We ran Boltzmann equation in PET-MAD, on a structure that the potential relaxed and DFT didn't on SrCa$_2$CdO$_4$ (strontium calcium cadmium oxide) in Cmmm (temperature: 300) and found that its average κ$_L$ at room temperature (MLIP, BTE) is 6.83 W/(m K), its phonon thermal conductivity in the direction of highest conductivity at room temperature from Boltzmann transport calculations with an ML potential is 7.71 W/(m K), its Boltzmann-transport lattice thermal conductivity κ$_l$ along the poorest-conducting direction at room temperature from a machine-learned force field is 6.39 W/(m K), its ratio of maximum to minimum directional lattice thermal conductivity at room temperature from the Boltzmann transport equation with a machine learning interatomic potential is 1.21, its average isotopically pure lattice thermal conductivity at room temperature (BTE, machine-learning potential) is 6.89 W/(m K) and its average phonon linewidth-to-frequency ratio at room temperature from the Boltzmann transport equation with a machine-learned interatomic potential is 3.18 %.
We ran r²SCAN on YCr(BO$_3$)$_2$ in R$\bar{3}$ and found that its cell volume per atom is 10.2 A^3/atom.
We ran Boltzmann equation in r2SCAN, with Li's mass set to 64 on chalcopyrite lithium aluminum telluride (temperature: 300, mass of: Li, mass: 64.0) and found that its Tr(κ$_{ph}$)/3 at room temperature from the phonon Boltzmann equation at the r2SCAN level, with one atomic species assigned a different mass is 3.73 W/(m K), its phonon thermal conductivity κ$_{ph}$ in the highest-κ direction at room temperature, from the Boltzmann equation with r2SCAN and a modified mass for one element is 4.14 W/(m K), its minimum over directions of the lattice thermal conductivity κ$_l$ at room temperature from r2SCAN Boltzmann transport with mass substitution on one element is 3.52 W/(m K), its lattice thermal conductivity anisotropy κ$_{max}$/κ$_{min}$ at room temperature with one element's mass changed (BTE, r2SCAN) is 1.18, its isotopically pure average lattice thermal conductivity at room temperature (r2SCAN, BTE, one element's mass changed) is 3.80 W/(m K) and its mean relative phonon linewidth at room temperature (BTE, r2SCAN, one element's mass changed) is 1.23 %.
We ran r2SCAN+rVV10 on HfTa$_2$Te$_6$ (hafnium tantalum telluride) in C2/m and found that its calculated density is 8.53 g cm⁻³, its energy relative to competing phases is 41 meV atom⁻¹, its cohesive energy E$_c$ is 4.84 eV/atom and its electronic DOS g(E$_F$) is 0.51 per eV per atom.
When the Ba-Pd-Ga compound BaPd$_2$Ga in Pmmn is calculated with r2SCAN+rVV10, the net transport spin polarization along the majority-spin direction is 0.00 %, the Fermi velocity (RMS average) is 7.01 10⁵ m/s, the smallest principal plasma frequency is 2.04 eV, the ρλ figure of merit is 21.1 10⁻¹⁶ Ω m², the ρ$_{0λ}$ along the optimal transport axis is 13.9 10⁻¹⁶ Ω m² and the ρλ figure of merit along the least favorable axis is 56.8 10⁻¹⁶ Ω m².
When CdBr2 in P63mc is calculated with HSE06+D3, the calculated band gap is 4.08 eV. Measurements on CdBr2 (R-3m) find a band gap of 4.47 eV.
When Sr$_2$NiSi (strontium nickel silicide) in R3m is calculated with GGA-PBEsol, the calculated density is 3.70 g cm⁻³, the energy relative to competing phases is 27 meV atom⁻¹ and the electronic DOS g(E$_F$) is 0.94 per eV per atom.
We ran HSE on Lu$_6$UO$_{12}$ (lutetium uranium oxide) in R$\bar{3}$ and found that its calculated smallest valence-to-conduction band separation at the same k-point is 3.88 eV, its calculated electronic band gap E$_g$ with SOC included is 3.68 eV, its calculated density is 9.63 g cm⁻³ and its energy relative to competing phases is -30 meV atom⁻¹.
When AgZn3GaS5 in P1 is calculated with r²SCAN, the calculated density is 4.36 g cm⁻³, the energy relative to competing phases is 13 meV atom⁻¹ and the cohesive energy E$_c$ is 3.30 eV/atom.
When the (011) surface plane of Ti$_5$P$_3$ (titanium phosphide) in Pnma is calculated with r²SCAN, the workfunction is 4.01 eV.
When Ni2B in I4/mcm is calculated with G0W0@r2SCAN, the G0W0 quasiparticle lifetime of electrons 2 eV above the Fermi level is 5.7 fs, the electron IMFP at 2 eV (G0W0) is 3.4 nm, the electron IMFP at 5 eV (G0W0) is 1.4 nm, the τ$_h$ at 2 eV (G₀W₀) is 2.1 fs and the inelastic mean free path (IMFP) of 2 eV holes from G₀W₀ is 0.3 nm.
We ran r²SCAN on the (213) surface of KAgSn3 in I4mm and found that its surface energy per unit area is 0.45 J/m^2.
When the (001) surface plane of Mg-Pd-Au compound MgPdAu$_4$ in C2/m is calculated with r²SCAN, the surface energy per unit area is 0.99 J/m^2.
We ran r²SCAN on the (221) surface plane of Mn$_2$FeB$_2$ (manganese iron boride) in P4/mbm and found that its surface energy per unit area is 2.90 J/m^2.
We ran r2SCAN+rVV10 on the Li-Rh-Pb compound LiRhPb$_4$ in I4/mcm and found that its cell volume per atom is 23.4 A^3/atom.
We ran r2SCAN, with independent particles on Cs$_4$Tl$_2$O (cesium thallium oxide) in R$\bar{3}$m and found that its extinction coefficient k of the film at 193 nm is 0.76 and its n (film, λ = 193 nm) is 0.89.